DFT results

Within rev-vdW-DF2, Mn in place of one Ru atom 3.9 Å below the stepped Ru(10-15) surface is found to have a height of Mn above the clean surface's top atoms of -3.90 Å, a displacement of Mn from the lattice site of 0.01 Å, a distance from Mn to the nearest Ru of 2.61 Å, a Bader charge of Mn of 0.48 e, a change in the slab's magnetic moment of 1.0 μB and a largest displacement of a host atom of 0.04 Å.
Within r2SCAN+rVV10, the band of the O-H stretch of weakly hydrogen-bonded OH bonded to three La (the lower in wavenumber of 2 such; one mode per cell) at the reacting site before the step O-HfCl3* + H2O → O-HfCl2(OH)* + HCl (earlier: HfCl4 binds at O-H and loses Cl as HCl) on hydroxylated hexagonal La2O3(0001), with 10.0 OH per nm² (1.2 nm² cell) (remark: such values missed their lab check in r2SCAN+rVV10; one of several forms of this termination; rough for a hydrogen-bonded group) is found to have an anharmonic wavenumber (Morse estimate) of 3481 cm-1.